{"compound": "orthorhombic InAlPSb", "space_group": "Pmm2, no. 25", "method": "revPBE+D3(BJ)", "volume per atom [Å3/atom]": 26.6}
{"compound": "tetragonal In3GaAl2Sb6", "space_group": "P-4m2, no. 115", "system": "+1% isotropic strain within the (001) plane", "method": "DFT (PBEsol)", "lowest ω_opt(Γ) (< 0 if imaginary) [1/cm]": 34.43}
{"compound": "monoclinic GaAl2P3", "space_group": "Cc, no. 9", "system": "+2.4% isotropic strain within the (010) plane", "method": "DFT-LDA", "reciprocal of the direction-averaged inverse hole effective mass [m_e]": 0.278}
{"compound": "tetragonal IrAg2CuAl2", "space_group": "P-4m2, no. 115", "system": "under 8 GPa", "method": "DFT (PBEsol)", "average DOS within approximately ±0.2 eV of the Fermi level [states/eV per atom]": 0.326}